DFT results

Task: estimate the rev-vdW-DF2//r2SCAN+rVV10 result for the reaction O-H* + MoCl5 → O-MoCl4* + HCl at a full inhibitor layer of 3-hexyne (bound by hexyne + H* → C6H11*; 2.5 per nm²) on amorphous HfO2 with 6.7 OH per nm² (1.19 nm² cell) (remark: not checked against measurements; an unconfirmed saddle; one patch of a glass that a learned potential made).
Answer: apparent barrier (transition state vs. separated reactants) 0.32 eV and change in transition-state energy on inhibition, inhibited minus uninhibited, most favourable site on each surface 1.96 eV

Q: What does HSE06 on r2SCAN geometries give for an O atom (bonded to 3 In and 1 Zn; 3.20 Å from the defect) at an O vacancy (charge 0; the missing O was bonded to 1 In and 2 Ga; nearest metals Ga at 1.5 Å, Ga at 1.6 Å, In at 2.7 Å, Zn at 3.3 Å and In at 3.5 Å) in amorphous In-Ga-Zn oxide (In:Ga:Zn = 1:3:2) (remark: such values missed their lab check; a learned potential made the glass)?
A: The C_Q(¹⁷O) is -2.97 MHz.

Q: What does LAK give for CsCl-type MgPd (Pm-3m) (r2SCAN structure) (remark: the lattice has imaginary phonons at 295 K in one or more functionals)?
A: The areal ballistic conductance for transport normal to the (001) plane is 0.859 ×10¹⁵ S/m², the areal ballistic conductance for transport normal to the (110) plane is 0.898 ×10¹⁵ S/m² and the areal ballistic conductance for transport normal to the (111) plane is 0.971 ×10¹⁵ S/m².

Q: What does r2SCAN with half a core hole give for an O atom (neighbours Ga at 1.87 Å (which has 4 O), Ga at 1.91 Å (3 O), In at 2.12 Å (5 O); 3.0 Å from the defect) at an O vacancy (charge 0; the missing O was bonded to 1 In, 1 Ga and 1 Zn; nearest metals Ga at 1.5 Å, Zn at 1.7 Å, In at 2.1 Å, Ga at 2.8 Å and Ga at 3.3 Å) in low-density a-InGaZnO₄ (ρ = 5.53 g/cm³) (broadened by 1 eV, energy scale aligned to the experimental peak of ZnO) (remark: such values missed their lab check; a learned potential made the glass)?
A: The oxygen K-edge photoabsorption onset (defined by σ reaching 0.25 Mb) is 532.33 eV, the O K-edge XAS intensity-weighted average energy (IWAE, 528–548 eV) is 538.63 eV, the position of the 1st of 3 absorption peaks at the O K edge is 536.5 eV, the O K-edge absorption peak energy (2nd of 3 peaks) is 541.1 eV and the O K-edge photoabsorption peak location (no. 3 of 3) is 545.6 eV.

Task: estimate the transition-state theory with Eckart tunneling on ωB97M-V//ωB97X-D3(BJ) result for TiF₄ + CH₃ → TiF₃ + CH₃F (abstraction, gas phase) (remark: not checked against measurements).
Answer: decadic logarithm of the fraction of reactive collisions in the infinite-pressure limit at 100 °C -19.1, decadic logarithm of the fraction of reactive collisions in the infinite-pressure limit at 200 °C -15.7, decadic logarithm of the fraction of reactive collisions in the infinite-pressure limit at 300 °C -13.5 and decadic logarithm of the fraction of reactive collisions in the infinite-pressure limit at 400 °C -12.0

Q: What does r2SCAN-D4//ωB97X-D3(BJ) give for the gas-phase reaction e + PHBr₂ → PBr₂ + H⁺ + 2e (remark: not checked against measurements)?
A: The thermochemical threshold at 0 K is 16.49 eV.

Task: estimate the ωB97X-D3(BJ) result for gaseous NiOI⁺ (singlet, rearranged, cation of: iodooxonickel) (remark: lacks the spin-orbit correction).
Answer: zero-point vibrational energy 0.079 eV

Task: estimate the ωB97X-D3(BJ) result for gaseous CoF2 (name: cobalt difluoride).
Answer: harmonic wavenumber of normal mode 1 of 4 in order of increasing frequency 163 cm^-1, harmonic wavenumber of normal mode 2 of 4 in order of increasing frequency 164 cm^-1, harmonic wavenumber of normal mode 3 of 4 in order of increasing frequency 599 cm^-1 and harmonic wavenumber of normal mode 4 of 4 in order of increasing frequency 753 cm^-1

Task: estimate the ωB97M-V//ωB97X-D3(BJ) result for the gas-phase abstraction Co(tmeda)Cl2 + H → Co(CH3N(CH3)CH2CHN(CH3)CH3)Cl2 + H2 (tmeda: tetramethylethylenediamine) (remark: this method missed its lab check on activation energies; spin-contaminated; part of the path wasn't followed, so the barrier may be higher).
Answer: ΔH‡ (298 K, triplet path, vs. separated reactants) 43.5 kJ mol⁻¹

Q: What does PBE0-D3(BJ)//ωB97X-D3(BJ) give for the gas-phase reaction RuCp2 + SiH(NH2)3 → RuHCp + Si(NH2)3(cyclo[CHCHCHCHCH]) (second reactant: a molecular model of a hydride on nitride; surface modeled: silicon nitride) (remark: not checked against measurements)?
A: The 298 K reaction enthalpy is 340.3 kJ mol⁻¹.

Q: What does scalar-relativistic PBE0 give for a pair of neutral He and As atoms in vacuum (head-on approach along the lowest potential curve found, at the stated c.m. energy) (remark: not checked against measurements)?
A: The closest-approach distance at 1 eV is 1.984 Å, the closest-approach distance at 3 eV is 1.451 Å, the closest-approach distance at 10 eV is 1.069 Å, the closest-approach distance at 30 eV is 0.828 Å, the closest-approach distance at 100 eV is 0.590 Å and the closest-approach distance at 300 eV is 0.3882 Å.

Task: estimate the rev-vdW-DF2 result for MoF₂/Mo(321) (remark: some starts fell apart, so it may be short-lived).
Answer: net QTAIM charge on the adsorbate -0.78 e, change in work function due to adsorption of one adsorbate per 1.11 nm² 0.12 eV and largest harmonic frequency of the adsorbed species 467 cm^-1